Computed values

crystal  symmetry  system  functional  remark  result
AgCuHgGeSe<sub>4</sub>  I-4, tetragonal  neutral Cu-site vacancy, relative to the pure elements, supercell of 32 atoms  HSE  doubtful: it includes the strain energy of another functional's geometry  defect formation energy 1.2 eV
ZnAl<sub>2</sub>Se<sub>4</sub> (zinc aluminum selenide)  P-42m, tetragonal  neutral native Se interstitial, relative to the pure elements, supercell of 56 atoms  r²SCAN  -  defect formation energy 2.4 eV
PtPdNi2  R3m  (11-20) surface, 4.0 Å film  r²SCAN  -  specific surface energy 2.0 J/m²
Ti2NbCo8Al  Fmmm  -  GGA-PBEsol  -  ΔH<sub>mix</sub> relative to Ti<sub>3</sub>Co<sub>8</sub>Al (Pmmm) and Nb<sub>3</sub>Co<sub>8</sub>Al (Pmmm) -0.597 meV/atom
GdPd2In  Fm-3m  (110) surface, 4.8 Å film  HSE  doubtful: it includes the strain energy of another functional's geometry  specific surface energy 0.8 J/m²
Mo3ReS6Te2  Pmm2  -  r2SCAN+D3(BJ)  -  ΔH<sub>f</sub> -0.7 eV per atom
Ta<sub>3</sub>VB<sub>4</sub>  Cm, monoclinic  -  r²SCAN  -  ΔH<sub>f</sub> -0.8 eV per atom
Na<sub>4</sub>InBr<sub>5</sub>  I4/m, tetragonal  -  GGA-PBEsol  -  atomic volume 28 A^3/atom
WRuO<sub>4</sub>  Cmmm, orthorhombic  neutral Ru on the W site, relative to the pure elements, supercell of 24 atoms  revTPSS  doubtful: it includes the strain energy of another functional's geometry  defect formation energy 2.4 eV
Y<sub>2</sub>GeCl<sub>2</sub>  -  ultrathin sheet  HSEsol  -  E<sub>vac</sub> − E<sub>VBM</sub> 4.5 eV
SrZrSb<sub>2</sub>O<sub>8</sub>  Cmmm, orthorhombic  -  HSE  -  calculated band gap E<sub>g</sub> 3.2 eV
Y2V2O7  Fd-3m  Fe substituting for V, 1 in 8  GGA-PBEsol  -  density of states N(E) averaged over approximately E<sub>F</sub> ± 0.4 eV 0.448 states/eV per atom; near-E<sub>F</sub> spin polarization 57.96 %; total magnetization of the cell 9.279 Bohr magnetons; largest on-site spin moment 2.812 Bohr magnetons